With r2SCAN+rVV10, we obtain for a-HfYZrON (26.4 at.% Hf, 7.5 at.% Y, 5.5 at.% Zr, 32.2 at.% O and 28.5 at.% N) (remark: a learned potential made the glass) a harmonic lattice specific heat CV at 500 K of 0.330 J/g·K and a harmonic lattice specific heat CV at 600 K of 0.340 J/g·K.
Calculations on a-Si-La-O (cation ratio Si:La = 76:24) with r2SCAN+rVV10 (remark: a learned potential made the glass) yield a harmonic lattice specific heat CV at 100 K of 0.224 J/g·K, a harmonic lattice specific heat CV at 150 K of 0.331 J/g·K, a harmonic lattice specific heat CV at 200 K of 0.417 J/g·K, a harmonic lattice specific heat CV at 250 K of 0.488 J/g·K, a harmonic lattice specific heat CV at 300 K of 0.546 J/g·K and a harmonic lattice specific heat CV at 400 K of 0.633 J/g·K.
Calculations on a-Si0.57C0.291N0.139:H (21 at.% H, mass density 2.408 g cm⁻³) with r2SCAN+rVV10 (remark: a learned potential made the glass) yield a harmonic lattice specific heat CV at 500 K of 1.09 J/g·K and a harmonic lattice specific heat CV at 600 K of 1.16 J/g·K.
Calculations on a-La-Hf-O (cation ratio La:Hf = 83:17) with r2SCAN+rVV10 (remark: a learned potential made the glass) yield a harmonic lattice specific heat CV at 500 K of 0.353 J/g·K and a harmonic lattice specific heat CV at 600 K of 0.360 J/g·K.
Calculations on amorphous C56Si26H18 at 2.434 g/cm³ with r2SCAN+rVV10 (remark: a learned potential made the glass) yield a harmonic lattice specific heat CV at 100 K of 0.176 J/g·K, a harmonic lattice specific heat CV at 150 K of 0.345 J/g·K, a harmonic lattice specific heat CV at 200 K of 0.512 J/g·K, a harmonic lattice specific heat CV at 250 K of 0.667 J/g·K, a harmonic lattice specific heat CV at 300 K of 0.805 J/g·K and a harmonic lattice specific heat CV at 400 K of 1.02 J/g·K.
With r2SCAN+rVV10, we obtain for a-Te-Ge-Sb (34 at.% Ge and 19 at.% Sb, balance Te) (remark: a learned potential made the glass) a harmonic lattice specific heat CV at 500 K of 0.229 J/g·K and a harmonic lattice specific heat CV at 600 K of 0.230 J/g·K.
With r2SCAN+rVV10, we obtain for amorphous Ti82Bi18 oxide (remark: a learned potential made the glass) a harmonic lattice specific heat CV at 500 K of 0.602 J/g·K and a harmonic lattice specific heat CV at 600 K of 0.623 J/g·K.
Calculations on a-Si0.588N0.412:H (15 at.% H, mass density 2.273 g cm⁻³) with r2SCAN+rVV10 (remark: a learned potential made the glass) yield a harmonic lattice specific heat CV at 500 K of 1.01 J/g·K and a harmonic lattice specific heat CV at 600 K of 1.08 J/g·K.
Calculations on amorphous niobium zirconium oxide (Nb0.5Zr0.5O2.25) with r2SCAN+rVV10 (remark: a learned potential made the glass) yield a harmonic lattice specific heat CV at 100 K of 0.186 J/g·K, a harmonic lattice specific heat CV at 150 K of 0.289 J/g·K, a harmonic lattice specific heat CV at 200 K of 0.369 J/g·K, a harmonic lattice specific heat CV at 250 K of 0.428 J/g·K, a harmonic lattice specific heat CV at 300 K of 0.472 J/g·K and a harmonic lattice specific heat CV at 400 K of 0.528 J/g·K.
With r2SCAN+rVV10, we obtain for a-C:H (16 at.% H, mass density 2.665 g cm⁻³) (remark: a learned potential made the glass; the glass is under strong stress) a harmonic lattice specific heat CV at 100 K of 0.0904 J/g·K, a harmonic lattice specific heat CV at 150 K of 0.223 J/g·K, a harmonic lattice specific heat CV at 200 K of 0.385 J/g·K, a harmonic lattice specific heat CV at 250 K of 0.560 J/g·K, a harmonic lattice specific heat CV at 300 K of 0.736 J/g·K and a harmonic lattice specific heat CV at 400 K of 1.06 J/g·K.
With r2SCAN+rVV10, we obtain for amorphous hafnium zirconium lanthanum magnesium oxide (Hf0.38Zr0.29La0.21Mg0.12O1.775) (remark: a learned potential made the glass) a harmonic lattice specific heat CV at 500 K of 0.404 J/g·K and a harmonic lattice specific heat CV at 600 K of 0.416 J/g·K.
Calculations on a-HfSiON (30.3 at.% Hf, 5.4 at.% Si, 50.2 at.% O and 14.1 at.% N) with r2SCAN+rVV10 (remark: a learned potential made the glass) yield a harmonic lattice specific heat CV at 500 K of 0.333 J/g·K and a harmonic lattice specific heat CV at 600 K of 0.346 J/g·K.
Calculations on Co4Hf metallic glass with r2SCAN meta-GGA (remark: a learned potential made the glass) yield a harmonic lattice specific heat CV at 100 K of 0.185 J/g·K, a harmonic lattice specific heat CV at 150 K of 0.236 J/g·K, a harmonic lattice specific heat CV at 200 K of 0.261 J/g·K, a harmonic lattice specific heat CV at 250 K of 0.274 J/g·K, a harmonic lattice specific heat CV at 300 K of 0.282 J/g·K and a harmonic lattice specific heat CV at 400 K of 0.290 J/g·K.
Calculations on a-Se-Sb-Ge (18 at.% Sb and 15 at.% Ge, balance Se) with r2SCAN+rVV10 (remark: a learned potential made the glass) yield a harmonic lattice specific heat CV at 500 K of 0.286 J/g·K and a harmonic lattice specific heat CV at 600 K of 0.287 J/g·K.
With r2SCAN+rVV10, we obtain for amorphous aluminum hafnium magnesium oxide (Al0.62Hf0.24Mg0.14O1.55) (remark: a learned potential made the glass) a harmonic lattice specific heat CV at 100 K of 0.163 J/g·K, a harmonic lattice specific heat CV at 150 K of 0.271 J/g·K, a harmonic lattice specific heat CV at 200 K of 0.365 J/g·K, a harmonic lattice specific heat CV at 250 K of 0.439 J/g·K, a harmonic lattice specific heat CV at 300 K of 0.497 J/g·K and a harmonic lattice specific heat CV at 400 K of 0.574 J/g·K.
With r2SCAN+rVV10, we obtain for amorphous tantalum aluminum titanium oxide (Ta0.54Al0.29Ti0.17O2.125) (remark: a learned potential made the glass) a harmonic lattice specific heat CV at 500 K of 0.456 J/g·K and a harmonic lattice specific heat CV at 600 K of 0.475 J/g·K.